DFT results

* Sr4PdCu3 (P-6m2): r2SCAN meta-GGA total magnetic moment per atom 0.00 μB/atom
* tetragonal CdBeS₂ (I4̄2d, #122): HSEsol total magnetic moment per atom 0.00 μB/atom
* hexagonal HfMnGe (P6̄2m, #189): r2SCAN meta-GGA total magnetic moment per atom 0.94 μB/atom
* tetragonal Ba₅SiI₄ (I4/m, #87): r2SCAN meta-GGA total magnetic moment per atom 0.00 μB/atom
* triclinic GdAl₂₂O₃₄ (P1̄, #2): r2SCAN meta-GGA total magnetic moment per atom 0.00 μB/atom
* rhombohedral Rb₂Ba(CO₃)₂ (R3̄m, #166): r2SCAN meta-GGA total magnetic moment per atom 0.00 μB/atom
* PdSc2O4 (I4/mmm): r2SCAN meta-GGA total magnetic moment per atom 0.00 μB/atom
* tetragonal CsPO₂N₂H₄ (P4₃2₁2, #96): r2SCAN meta-GGA total magnetic moment per atom 0.00 μB/atom
* orthorhombic Tm₆Ni₂Ge (Immm, #71): r2SCAN meta-GGA (remark: 4f moments left out; the magnetic order is undecided) total magnetic moment per atom 0.01 μB/atom
* tetragonal Ag₂BeSnSe₄ (I4̄2m, #121): HSE06 hybrid DFT total magnetic moment per atom 0.00 μB/atom
* hexagonal TiNbB₄ (P6/mmm, #191): r2SCAN meta-GGA total magnetic moment per atom 0.00 μB/atom
* triclinic Ge₈Se₇S (P1̄, #2): r²SCAN+D4 total magnetic moment per atom 0.00 μB/atom
* RbCu3O2 (P-3m1): r2SCAN meta-GGA total magnetic moment per atom 0.00 μB/atom
* TiV2 (I4/mmm): r2SCAN meta-GGA total magnetic moment per atom 0.00 μB/atom
* orthorhombic VMn₂B₄ (Immm, #71): r2SCAN meta-GGA total magnetic moment per atom 0.65 μB/atom
* tetragonal ZrBi₂ (I4/mmm, #139): r²SCAN+rVV10 total magnetic moment per atom 0.00 μB/atom
* monoclinic CuGa₃As₂Te₂ (C2, #5): r2SCAN meta-GGA total magnetic moment per atom 0.00 μB/atom
* monoclinic BaZnIn (C2/m, #12): r2SCAN meta-GGA total magnetic moment per atom 0.00 μB/atom
* BaSrLuBiO6 (P21): HSE06 hybrid DFT total magnetic moment per atom 0.00 μB/atom
* monoclinic Nb₂PtTe₆ (C2/m, #12): r²SCAN+D4 total magnetic moment per atom 0.00 μB/atom
* trigonal Mg₃MnTe₄ (P3̄m1, #164): r²SCAN+rVV10 total magnetic moment per atom 0.00 μB/atom
* AcHgTl (P63mc): GGA-PBEsol total magnetic moment per atom 0.00 μB/atom
* trigonal CaCu₂S₂ (P3̄m1, #164): r2SCAN meta-GGA total magnetic moment per atom 0.00 μB/atom
* orthorhombic Si₂Te (Cmcm, #63): r²SCAN+rVV10 total magnetic moment per atom 0.00 μB/atom